r²SCAN with HSE06's shift predicts that amorphous (SiO2)0.675(B2O3)0.151(GeO2)0.12(Li2O)0.054 (remark: a learned potential made the glass) has a theoretical Tauc gap energy ET of 6.44 eV and a refractive index (633 nm) of 1.499. r²SCAN with HSE06's shift gives amorphous Sn80In20 oxide (remark: a learned potential made the glass) a theoretical Tauc gap energy ET of 2.13 eV and a refractive index (633 nm) of 2.091. r²SCAN with HSE06's shift gives amorphous (HfO2)0.807(Al2O3)0.091(Ta2O5)0.045(ZrO2)0.057 (remark: a learned potential made the glass) a theoretical Tauc gap energy ET of 5.09 eV and a refractive index (633 nm) of 2.075. r²SCAN with HSE06's shift gives amorphous Si0.62Ca0.32Y0.06O0.708N0.628 (remark: a learned potential made the glass) a theoretical Tauc gap energy ET of 4.78 eV and a refractive index (633 nm) of 1.843. r²SCAN with HSE06's shift predicts that amorphous Si0.79B0.21O1.175N0.48 (remark: a learned potential made the glass) has a theoretical Tauc gap energy ET of 5.55 eV and a refractive index (633 nm) of 1.618. r²SCAN with HSE06's shift predicts that amorphous (Ta2O5)0.75(Ga2O3)0.19(Al2O3)0.06 (remark: a learned potential made the glass) has a theoretical Tauc gap energy ET of 4.72 eV and a refractive index (633 nm) of 1.988. r²SCAN with HSE06's shift predicts that amorphous Ge21Te18S61 (at.%) (remark: a learned potential made the glass; this method failed a lab check: Tauc gap, between like materials) has a theoretical Tauc gap energy ET of 1.35 eV. r²SCAN with HSE06's shift predicts that amorphous Al51Y28Si21 oxide (remark: a learned potential made the glass) has a theoretical Tauc gap energy ET of 6.24 eV and a refractive index (633 nm) of 1.736. r²SCAN with HSE06's shift predicts that amorphous Ga10As16Te74 (at.%) (remark: a learned potential made the glass; this method failed a lab check: Tauc gap, between like materials) has a theoretical Tauc gap energy ET of 0.671 eV. r²SCAN with HSE06's shift gives amorphous Mg0.45Si0.39B0.16O0.675N0.53 (remark: a learned potential made the glass) a theoretical Tauc gap energy ET of 4.91 eV and a refractive index (633 nm) of 1.771. r²SCAN with HSE06's shift gives amorphous Ga18Ge25As14Se43 (at.%) (remark: a learned potential made the glass; this method failed a lab check: Tauc gap, between like materials) a theoretical Tauc gap energy ET of 1.02 eV. r²SCAN with HSE06's shift gives amorphous Al49Si31Y15Ca5 oxide (remark: a learned potential made the glass) a theoretical Tauc gap energy ET of 6.19 eV and a refractive index (633 nm) of 1.660. r²SCAN with HSE06's shift gives amorphous (SiO2)0.52(ZrO2)0.271(Al2O3)0.13(TiO2)0.079 (remark: a learned potential made the glass) a theoretical Tauc gap energy ET of 4.80 eV and a refractive index (633 nm) of 1.730. r²SCAN with HSE06's shift gives amorphous Ge6Sb6Se88 (at.%) (remark: a learned potential made the glass; this method failed a lab check: Tauc gap, between like materials) a theoretical Tauc gap energy ET of 1.37 eV. r²SCAN with HSE06's shift predicts that amorphous (Al2O3)0.682(Nb2O5)0.136(HfO2)0.182 (remark: a learned potential made the glass) has a theoretical Tauc gap energy ET of 4.59 eV and a refractive index (633 nm) of 1.848. r²SCAN with HSE06's shift predicts that amorphous (Al2O3)0.493(SiO2)0.507 (remark: a learned potential made the glass) has a theoretical Tauc gap energy ET of 5.93 eV and a refractive index (633 nm) of 1.620. r²SCAN with HSE06's shift gives amorphous As48Sb14Se38 (at.%) (remark: a learned potential made the glass; this method failed a lab check: Tauc gap, between like materials) a theoretical Tauc gap energy ET of 1.15 eV. r²SCAN with HSE06's shift gives amorphous (HfO2)0.529(Al2O3)0.235(La2O3)0.235 (remark: a learned potential made the glass) a theoretical Tauc gap energy ET of 5.69 eV and a refractive index (633 nm) of 1.950. r²SCAN with HSE06's shift predicts that amorphous Sb34Te66 (at.%) (remark: a learned potential made the glass; this method failed a lab check: Tauc gap, between like materials) has a theoretical Tauc gap energy ET of 0.700 eV. r²SCAN with HSE06's shift gives amorphous (HfO2)0.348(ZrO2)0.27(MgO)0.258(Al2O3)0.124 (remark: a learned potential made the glass) a theoretical Tauc gap energy ET of 5.49 eV and a refractive index (633 nm) of 1.962. r²SCAN with HSE06's shift gives amorphous (ZrO2)0.578(Al2O3)0.156(SiO2)0.197(HfO2)0.069 (remark: a learned potential made the glass) a theoretical Tauc gap energy ET of 5.40 eV and a refractive index (633 nm) of 1.957. r²SCAN with HSE06's shift predicts that amorphous Hf0.75Al0.25O1.582N0.195 (remark: a learned potential made the glass) has a theoretical Tauc gap energy ET of 4.56 eV and a refractive index (633 nm) of 2.090. r²SCAN with HSE06's shift predicts that amorphous SiO0.545N0.97 (remark: a learned potential made the glass) has a theoretical Tauc gap energy ET of 5.12 eV and a refractive index (633 nm) of 1.854. r²SCAN with HSE06's shift gives amorphous HfO2–TiO2 (87 mol% HfO2, 13 mol% TiO2) (remark: a learned potential made the glass) a theoretical Tauc gap energy ET of 4.26 eV and a refractive index (633 nm) of 2.143. r²SCAN with HSE06's shift predicts that amorphous Ge43As27Te16Se14 (at.%) (remark: a learned potential made the glass; this method failed a lab check: Tauc gap, between like materials) has a theoretical Tauc gap energy ET of 0.526 eV. r²SCAN with HSE06's shift gives amorphous Si81Al19 oxynitride with 48% N (remark: a learned potential made the glass) a theoretical Tauc gap energy ET of 5.02 eV and a refractive index (633 nm) of 1.792. r²SCAN with HSE06's shift gives amorphous (Al2O3)0.564(Nb2O5)0.255(HfO2)0.182 (remark: a learned potential made the glass) a theoretical Tauc gap energy ET of 4.48 eV and a refractive index (633 nm) of 1.915. r²SCAN with HSE06's shift gives amorphous (GeO2)0.488(TiO2)0.321(Nb2O5)0.155(Al2O3)0.036 (remark: a learned potential made the glass) a theoretical Tauc gap energy ET of 4.52 eV and a refractive index (633 nm) of 1.946. r²SCAN with HSE06's shift predicts that amorphous Ti61La31Ta8 oxide (remark: a learned potential made the glass) has a theoretical Tauc gap energy ET of 4.29 eV and a refractive index (633 nm) of 2.247. r²SCAN with HSE06's shift gives amorphous Si25As5Se70 (at.%) (remark: a learned potential made the glass; this method failed a lab check: Tauc gap, between like materials) a theoretical Tauc gap energy ET of 2.32 eV. r²SCAN with HSE06's shift predicts that amorphous (Ta2O5)0.602(Al2O3)0.25(HfO2)0.148 (remark: a learned potential made the glass) has a theoretical Tauc gap energy ET of 4.85 eV and a refractive index (633 nm) of 1.987. r²SCAN with HSE06's shift gives amorphous Al0.51Lu0.41Zr0.08O0.616N0.616 (remark: a learned potential made the glass) a theoretical Tauc gap energy ET of 3.66 eV and a refractive index (633 nm) of 2.125.